| compound | symmetry | case | functional | remark | result |
|---|---|---|---|---|---|
| the Σ21 (541)[-111] symmetric tilt grain boundary in CsCl-type IrAl | - | - | GGA-PBEsol | not checked against measurements | grain boundary energy 1.260 J/m2 |
| gas-phase dissociative electron attachment e⁻ + Ru(allyl)I(CO)3 → Ru(allyl)(CO)3⁻ + I | - | - | B2GP-PLYP-D3(BJ)//ωB97X-D3(BJ) | not checked against measurements | thermochemical threshold at 0 K 0.19 eV |
| gas-phase dissociative ionization e⁻ + SnMeBr → SnBr + CH3⁺ + 2 e⁻ | - | - | r²SCAN-D4//ωB97X-D3(BJ) | not checked against measurements | thermochemical threshold at 0 K 12.29 eV |
| CH on Ru(10-15) | - | - | RPBE//rev-vdW-DF2 | the same calculation in rev-vdW-DF2 missed its lab check | formation energy w.r.t. CH<sub>4</sub>(g) + H<sub>2</sub>(g) 0.87 eV |
| reaction Mo((CH3)3CN)2Cl2(g) + 2 HCHO(g) → Mo(s) + 3/2 CH3C(CH2)CH3(g) + 2 HCN(g) + 2 CO(g) + 3 H2(g) + 2 HCl(g) | - | - | CCSD(T) with measured sublimation enthalpies | - | ΔH(298 K) of reaction 4.21 eV |
| CH<sub>2</sub>CCH(ads) → CHCCH(ads) + H(ads) on the Rh(211) surface | - | - | rev-vdW-DF2 | - | C–H distance in the transition state, breaking bond 1.59 Å; magnitude of the TS imaginary frequency with the slab atoms held fixed 823 cm⁻¹; Bader charge on the adsorbate in the transition state (net) -0.47 e; zero-point energy contribution to the forward activation barrier -0.15 eV |
| 4H-SiC | P63mc | Sn on C's site, 4H polytype, hexagonal (h) C site, neutral, averaged over directions | r²SCAN + T-matrix and Boltzmann transport | this method missed its lab check; rough, as it's largely extrapolated to long waves | κ<sub>lat</sub>(300 K) at a defect concentration of 1×10²¹ cm⁻³ 47.5 W/m·K |
| polar orthorhombic (Pca21) Hf<sub>0.5</sub>Zr<sub>0.5</sub>O<sub>2</sub> with La on 6.25% of the cation sites and compensating vacancies on 1.56% of the O sites | - | (001) film with ε<sub>xx</sub> = ε<sub>yy</sub> = +1% in the film plane, one Hf<sub>15</sub>Zr<sub>15</sub>La<sub>2</sub>O<sub>63</sub> SQS supercell, homogeneous reversal, former spacer layers carrying the polarization afterwards and former polar layers acting as spacers | HSE06 on r²SCAN+rVV10 geometries | not checked against measurements; may be too low, as this method's own top may lie elsewhere | polarization switching barrier 20.1 meV per formula unit |